Simulation summary

HSE06//r2SCAN+rVV10 gives the removal of one surface atom as SiF4(g) on HF-adsorbed β-Si3N4(10-10) (6.8 molecules/nm², initially bare) (simulation cell with a 1.32 nm² cross-section parallel to the surface) (remark: not checked against measurements; a rebuilt layer, which a real surface needn't reach; an upper bound) an energy cost of removal at the easiest site found, with any ligands abstracted from the surface of 4.95 eV. HSE06//r2SCAN+rVV10 predicts that the removal of one surface atom as ZnF2(g) on fluorinated wurtzite ZnO(0001) (5.6 bridging F/nm²) after substitution of 1.8 O/nm² by 2 F each (simulation cell with a 1.08 nm² cross-section parallel to the surface) (remark: not checked against measurements; a rebuilt layer, which a real surface needn't reach; an upper bound; the polar slab has an unscreened field) has an energy cost of removal at the easiest site found, with any ligands abstracted from the surface of 3.34 eV. rev-vdW-DF2//r2SCAN+rVV10 predicts that the removal of one surface atom as SiF4(g) on rearranged OH-terminated amorphous SiO2 after adsorption of 2.8 HF/nm² (simulation cell with a 1.45 nm² cross-section parallel to the surface) (remark: not checked against measurements; a rebuilt layer, which a real surface needn't reach; an upper bound; one patch of a glass that a learned potential made) has an energy cost of removal at the easiest site found, with any ligands abstracted from the surface of 9.78 eV. HSE06//r2SCAN+rVV10 predicts that the removal of one surface atom as H2O(g) on rearranged OH-terminated amorphous Al2O3 after adsorption of 3.6 HCl/nm² (simulation cell with a 1.11 nm² cross-section parallel to the surface) (remark: not checked against measurements; a rebuilt layer, which a real surface needn't reach; an upper bound; one patch of a glass that a learned potential made) has an energy cost of removal at the easiest site found, with any ligands abstracted from the surface of 0.94 eV.